DFT results

With r²SCAN with HSE06 band edges, we obtain for Cr on Cu's site in wurtzite-stannite Cu2CdGeS4 in Pmn21 a (0/+) thermodynamic transition level above the valence band edge of 0.92 eV and a (0/+) thermodynamic transition level below the conduction band edge of 0.75 eV.